Simulation summary

With r2SCAN, we obtain for tetragonal V₆Hg₂N (P4/mmm) a lattice constant a of 4.092 Å, a lattice constant c of 7.300 Å, a density of 9.793 g/cm³, a mean distance to the nearest neighbour of 2.323 Å and a mean distance from Hg to its 12 nearest neighbours of 2.795 Å.

Calculations on orthorhombic Cs₂Zn₃S₄ (Ibam) with r2SCAN yield a lattice constant a of 5.831 Å, a lattice constant b of 11.35 Å and a lattice constant c of 14.01 Å.

Calculations on a P dopant on an O site (site 3 of 4) in orthorhombic Ba₂WO₅ (Pnma) (site fraction 1/20) with r2SCAN yield a lattice constant a of 7.529 Å, a lattice constant b of 5.763 Å, a lattice constant c of 11.85 Å, a mean distance from the doped site to its nearest neighbour of 2.431 Å and a change in volume per atom of 4.763 %.

Calculations on a Pd dopant on a Pt site in hexagonal Mg₄IrPtAl₂ (P6̄m2) (site fraction 1/4) with r2SCAN yield a lattice constant a of 4.347 Å, a lattice constant c of 8.598 Å, a mean distance from the doped site to its 11 nearest neighbours of 2.800 Å and a change in volume per atom of 0.202 %.